Simulation summary

Q: What does HSE06 hybrid DFT give for TaNCl<sub>2</sub> (C2/m, monoclinic)?
A: The theoretical minimum direct energy gap is 3.42 eV and the theoretical energy gap including spin-orbit interaction is 3.21 eV.

Q: What does r2SCAN+rVV10 give for LiIn<sub>2</sub>GaSb<sub>2</sub>Te<sub>2</sub> (P-4m2, tetragonal)?
A: The theoretical minimum direct energy gap is 0.61 eV.

Task: estimate the HSE06 hybrid DFT result for BeSiAs<sub>2</sub> (Pna2<sub>1</sub>, orthorhombic).
Answer: theoretical minimum direct energy gap 1.76 eV

Q: What does HSE06 hybrid DFT give for Na<sub>2</sub>SO<sub>4</sub> (Fddd, orthorhombic)?
A: The theoretical minimum direct energy gap is 7.29 eV.